1. Cu2MnAsO6 (P1): r2SCAN+U conduction-band effective mass 1.30 m_0
2. CsLiScBr5 (C2/c): r2SCAN+rVV10 density of states effective mass for electrons 4.7 m_0, effective density of states for electrons at T = 300 K 2.5e+20 cm^-3, CB1–CB2 separation 0.05 eV, hole effective mass mp* 6.2 m_0, valence-band density-of-states effective mass 10 m_0, valence band effective density of states Nv at 300 K 8.2e+20 cm^-3
3. FeIr3 (Imm2): r2SCAN atomic volume 13.8 Å3/atom
4. FeSCl7 (P21/c): r2SCAN+U+rVV10 main component Vzz of the EFG tensor at Fe 0.44 ×10²¹ V/m², ηQ(Fe) 0.78, main component Vzz of the EFG tensor at S -15.4 ×10²¹ V/m², ηQ(S) 0.05, magnitude of e²qQ/h at the S site 25.9 MHz, highest S NQR frequency 13.0 MHz
5. VPt3Zn2 (P4/mmm): r2SCAN bulk modulus B0 201 GPa
6. Mg2Ir2Si (Immm): r2SCAN N_5d(EF) of Ir in states/(eV·Ir atom) 0.42, N_3p(EF) of Si in states/(eV·Si atom) 0.26
7. La2Cu3Ge5 (Ibam): r2SCAN N(EF) 0.31 per eV per atom
8. AgPdCl6 (C2/c): r2SCAN+rVV10 conduction-band effective mass 9.00 m_0